Computed values

zinc-blende aluminum arsenide in F-43m, no. 216, Cr dopant on an Al site (CrAl), total spin moment of 2 μB in the +1 charge state and 3 μB in the 0 charge state / HISS + one-dimensional multiphonon theory with HSE06 coupling (remark: may be a broken-symmetry spin state; from an extrapolated curve; such values missed their lab check badly, and real capture can be far faster) / hole capture cross section by direct multiphonon emission at 300 K for the defect in charge state 0 8.4e-15 cm²
Se-site-doped 2H-MoSe2 (P63/mmc) with an atomic ratio Sb/(Se + Sb) of 1% (3.2×10²⁰ cm⁻³), layered bulk, periodic dopants (q = 0), undoped r2SCAN+rVV10 cell, w/o SOC / LAK on r²SCAN+rVV10 geometries (remark: not checked against measurements) / shift of the valence band maximum on doping, referenced to the host atomic cores 0.042 eV / VBM spectral weight 96 % / Sb-projected weight of the valence-band edge 2.2 % / dopant-induced CB edge shift (host-core reference) 0.010 eV / unfolded weight at the conduction band edge Ec 99 % / projection of the CBM state onto Sb 0.2 %
bare (0001)-oriented Ru, band of the rock of CH3 bonded to N (mixed with the antisymmetric N-C stretch of CH3 bonded to N; the 3rd highest in wavenumber of 3 such; 2 modes per cell) at the reacting site before the step SiMe3* → SiMe2* + Me* (earlier: SiMe3(NMe2) dissociates at its bond to NMe2), cell covering 1.0 square nanometres / r²SCAN+rVV10 (remark: not checked against measurements) / IR intensity per cell with the field normal to the surface 0.0 km/mol
4H-SiC in P63mc, F on C's site next to interstitial F, on the quasi-cubic site of C, net spin 1 μB at charge +1 and 0 μB at charge 0 / HISS (remark: such values missed their lab check) / classical (Franck-Condon) emission energy for radiative electron capture at charge +1 0.28 eV / vertical absorption energy for exciting an electron from the defect at charge 0 to the conduction band 0.58 eV / photon energy of vertical emission on hole capture at charge 0, if radiative 3.10 eV / vertical optical transition energy for hole ionization at q = +1 3.40 eV
Al0.67Sc0.33N (wurtzite), Y content 16.7% of cation sites, (0001) film, -3% biaxial strain, Al24Sc16Y8N48 SQS cell, homogeneous polarization switching via the h-BN-like structure / r²SCAN (remark: not checked against measurements) / switching barrier Eb 351.0 meV per formula unit / end-point energy difference of the switching path (final minus initial) at fixed dopant arrangement -0.6 meV per formula unit
pristine (-111) facet of m-ZrO2, surface O atom (bonded to 2 Zr, and to Ti of the adsorbate; 0.1 Å above the adsorbate-free surface's top heavy atom) beside intact adsorbed Ti(NMe2)4, coverage 0.75 × 10¹⁴ cm⁻² / HSE06 ΔSCF on r²SCAN+rVV10 geometries (remark: its lab check passed, but had no case like this) / EB(O 1s) (adsorbate-free surface E_vac = 0, calibrated to one experimental line) 534.48 eV / O 1s CLS relative to the substrate component -0.70 eV
hydrogen-terminated silicon (110) with one Si-H bond per top-layer atom, etch step (*Si)(*SiH)SiH2 → the surface without it + SiH2(g) (SiH2 leaving; once the site has reacted with 1 H2), computational cell spanning 1.25 nm² in the surface plane / rev-vdW-DF2//r²SCAN+rVV10 (remark: r2SCAN+rVV10 missed its lab check on barriers; no saddle was found) / E_act 3.03 eV
aqueous cleavage of the Ge-O bond of Ge(GeH3)3-OH (a cluster model of germanium) by acid hydrolysis with H3O⁺, extra explicit waters: 3, etchant: 1 M, mechanism: associative / LC-ωPBE-D3(BJ)/SMD//B3LYP-D4 (remark: this method missed its lab check; the vibrations don't confirm a saddle) / ΔG(separated reactants → TS2) for Ge–O bond cleavage with transfer of hydrogen at 25 °C 31.5 kJ/mol
amorphous indium gallium oxide with an atomic In:Ga ratio of 2:1, O atom (bonded to 3 In and 1 Ga at 1.83 to 2.26 Å) (the lower in coupling of 2 such), melt-quench model no. 3, without defects / r²SCAN (remark: such values missed their lab check; a learned potential made the glass) / ¹⁷O quadrupolar coupling constant C_Q -3.36 MHz / η (EFG) 0.66
aqueous conversion of [Ge(C3H2O4)2(OH)(H2O)]⁻ (octahedral, singlet, ligand bound by 4 carboxyl O) to [Ge(C3H2O4)(C3H3O4)(OH)2]⁻ (trigonal bipyramidal, singlet, ligand bound by 3 carboxyl O, protonated at carboxyl O), balanced by liquid water; ligand, in any protonation state: malonate / LC-ωPBE-D3(BJ)/SMD//B3LYP-D4 with no outer waters (remark: not checked against measurements) / standard Gibbs energy change (ΔG°, 25 °C) 4.3 kJ/mol
Si0.5Ge0.5(100)-(2×1) with the dangling bond of every dimer atom saturated by one Cl, O atom (in C4H10AlO; bonded to C and Al) of reacted AlMe2(OiPr) (split into C4H10AlClO (with Cl from the slab, with no bond to the surface) and CH3 (on Ge)), coverage 0.82 × 10¹⁴ cm⁻² / r²SCAN+rVV10 (remark: one random arrangement of the alloy; other products may be lower) / oxygen–carbon bond length 1.42 angstrom / oxygen–aluminum bond length 1.68 angstrom / Δz above the uppermost heavy atom of the adsorbate-free surface 2.8 angstrom
nickel monosilicide (NiSi) in Pnma, no. 62, randomly distributed substitutional Pd on Ni sites, defect-to-lattice-site ratio 12.0:100, corresponding to 24% of the nickel positions / PBEsol / minimum interatomic distance r_min for Pd-Pd pairs 2.72 angstrom / shortest Pd–Ni distance 2.65 angstrom / shortest Pd–Si distance 2.32 angstrom / minimum interatomic distance r_min for Ni-Ni pairs 2.62 angstrom / shortest Ni–Si distance 2.21 angstrom / minimum interatomic distance r_min for Si-Si pairs 2.54 angstrom
intermediate of the gas-phase oxidative addition TaHCp2 + GeH4 → TaH2(GeH3)Cp2, S = 1, with both the original and the newly formed bonds / ωB97X-D3(BJ) / distance between the Ge and H atoms whose bond is broken in the reaction 1.78 angstrom / Mayer bond index of the Ge-H bond that the reaction cleaves 0.38 / d(Ta–Ge) for the bond formed by the reaction 2.71 angstrom / Mayer bond index of the Ta-Ge bond that the reaction creates 0.72 / d(Ta–H) for the bond formed by the reaction 1.83 angstrom / Mayer bond index of the Ta-H bond that the reaction creates 0.53
ordered Hf0.5Zr0.5O2 in Pc, no. 7, W-Ga pair (WHf–GaHf), polar orthorhombic phase, Hf and Zr in alternate (001) planes, charge -2, spin 3/2, about C1 symmetry, nucleus: Hf with 7 O at 2.04 to 2.26 Å, 3.43 Å from the atom with the most spin / DD-PBE0 on HSE06 geometries / integrated spin magnetization in the atom's Voronoi volume 0.007 electrons
diamond (carbon), O-Mg pair (OC–MgC), charge +2, spin 1, about C3v symmetry, nucleus: C with 4 C at 1.49 to 1.55 Å, 1.49 Å from the atom with the most spin, mean of 6 alike / HSE06 / smallest-magnitude principal component of the carbon-13 HFC tensor -3.80 MHz / A(¹³C) principal value (second largest in magnitude) -7.72 MHz / A(¹³C) principal value (largest in magnitude) -8.71 MHz / core contribution to A_iso(¹³C) -0.58 MHz
Al self-diffusion along the coincidence interface of Al(111) with N-terminated TiN(111), surface cell ratio 13:12, misorientation 16.1°, ε1 = -1.7% and ε2 = -1.7% in TiN / r²SCAN (remark: this method missed its lab check; an idealized interface; the clean interface may be only metastable) / energy barrier for aluminum-vacancy migration parallel to [-101] 0.62 eV / energy barrier for aluminum-vacancy migration parallel to [1-21] 0.62 eV / activation energy for Al self-interstitial migration along [-101] 0.13 eV / activation energy for Al self-interstitial migration along [1-21] 0.13 eV
wurtzite aluminum nitride, Be-Be pair (BeAl–BeAl), ground-state structure at each charge state q / HSE06 (remark: not checked against measurements) / change in defect formation energy at -1.5% volumetric strain under hydrostatic deformation, charge state -1, Fermi level at the VBM -126 meV / change in defect formation energy at +1.5% volumetric strain under hydrostatic deformation, charge state -1, Fermi level at the VBM 112 meV / strain-induced shift in formation energy under -2% in-plane biaxial strain on (001), q = -1, EF = E_VBM -180 meV / strain-induced shift in formation energy under +2% in-plane biaxial strain on (001), q = -1, EF = E_VBM 109 meV / change in defect formation energy at -1% strain under uniaxial stress along [100] for charge state -1, most favorable orientation, Fermi level at the VBM -25 meV / change in defect formation energy at +1% strain under uniaxial stress along [100] for charge state -1, most favorable orientation, Fermi level at the VBM 20 meV
CoCl2(10-14) with an extra CoCl2 formula unit, reaction Co* + 2 Cl* + Hhfac(g) → CoCl(hfac)(g) + HCl(g) at the added Co atom (originally bonded to 4 Cl), simulation cell with a 1.49 nm² cross-section parallel to the surface / r²SCAN+rVV10 (remark: this method missed its lab check on which materials etch) / ΔE_rxn per atom removed (overall reaction) 1.04 eV
reaction HI* → H* + I* on Mo(110) precovered with 1.7 PhEt per nm², 1.75 nm² cell, PhEt: ethylbenzene / r²SCAN+rVV10//rev-vdW-DF2 (remark: the same calculation in rev-vdW-DF2 missed its lab check on clean surfaces' barriers; the search may have missed a lower arrangement of the layer; the clean surface was searched harder than the layer; the saddle is mainly another motion than the bond's breaking; the clean surface's cell may differ in width; the clean surface's value is doubtful) / transition-state energy relative to that on the clean surface, both referenced to the gas phase 0.09 eV
ordered Mg0.75Cd0.25Te in P-43m, no. 215, Sc dopant on a Cd site (ScCd), ordered alloy / HSE06 (remark: spin-orbit coupling matters here, and is left out; less sure for a partly filled d or f shell; the host's gap may be too narrow; this method missed its lab check) / (0/+1) charge transition level above the VBM 2.15 eV / (0/+1) charge transition level below the CBM 0.61 eV
the aqueous cleavage of the In-O bond of In(OH)2(H2O)-OSi(OH)3 (a cluster model of a silicate of In) by HCl, 3 further explicit waters, etchant at 1 mol/L, its parts already together, a path on which the metal first binds the new group / PBE0-D3(BJ)/SMD//B3LYP-D4 (remark: this method missed its lab check; includes the metal's uptake of water; the metal may hold too few waters; forms with a further bridge, which can be much lower, were left out) / ΔG of the reactant complex vs. separated reactants (25 °C) -66.7 kJ/mol / Gibbs energy of activation Δ‡G for TS1 measured from the isolated reactants (formation of the In-Cl bond, 25 °C) -42.9 kJ/mol / free energy of intermediate 1 (bond not yet cleaved, new ligand other than water bound to the metal) at 25 °C with respect to the separated reactants -79.5 kJ/mol / ΔG(TS2, 2 H transfers) vs. separated reactants at 25 °C -61.9 kJ/mol / relative Gibbs energy ΔG of INT2 (bond uncleaved, incoming non-water group bound to the metal, 25 °C, separated reactants as zero) -68.5 kJ/mol / Gibbs free energy of TS3 (In-O bond cleavage) relative to the separated reactants at 25 °C -56.5 kJ/mol
Al3Hf in I4/mmm, no. 139, free-standing (101) slab, 0.81 nm thick,, D0_22, 9-layer slab, both surfaces Al-terminated, cleavage plane 0.90 Å above the next Al plane / PBEsol on rescaled r²SCAN geometries (remark: this method missed its lab check on elements' work functions; partly reconstructed from the ideal cut) / work function 4.11 eV
aniline adsorbed on chlorinated α-Al2O3(0001), with 5.1 terminal Cl and 5.1 bridging OH per nm², molecularly adsorbed at 0.73 per nm² / r²SCAN+rVV10 (remark: distant slab atoms move, so it may depend on the cell's size; at best metastable, as a reacted form is lower in r2SCAN+rVV10) / deformation energy of the substrate 1.20 eV / E_def(adsorbate) 0.33 eV / adsorbate-slab interaction energy, excluding deformation energies -2.40 eV / E_ads,nl (nonlocal dispersion part of the adsorption energy) -0.46 eV
hydroxylated rutile SnO2(110), with 4.7 terminal OH and 4.7 bridging OH per nm², reaction O-H* + SnCl2 → O-SnCl* + HCl (first ligand exchange), 1.29 nm² cell / rev-vdW-DF2//r²SCAN+rVV10 (remark: not checked against measurements; sensitive to the slab's thickness) / energy of reaction between isolated reactants and isolated products 0.05 eV / energy change from the separated reactants to the separated products, at the energetically preferred site found -0.38 eV / reaction energy excluding product desorption (separated reactants to adsorbed products) -0.44 eV / energy required to desorb the gaseous product 0.49 eV